Compound & Case & Theory & Remark & Initial-state chemical shift of the In 1s binding energy from its mean in the defect-free film [eV] & In 1s binding energy shift in the initial-state approximation, relative to the same atom without the defect [eV] \\
\hline
low-density a-InGaZnO4 model with ρ = 4.75 g·cm⁻³ & In atom (bonded to 5 O; 2.74 Å from the defect) at interstitial H (charge -1; as a hydroxyl; nearest metals Ga at 2.4 Å, Zn at 2.7 Å, In at 2.7 Å, In at 2.9 Å and Ga at 2.9 Å) & r²SCAN & not checked against measurements; a learned potential made the glass; it may ionize in a larger cell; metals trap two of the electrons, and in HSE06 such forms are almost never as stable as charge +1; without the cell's charged background, about 0.2 eV higher per unit of positive charge; with the core hole its sign may differ & -0.26 & 0.07 \\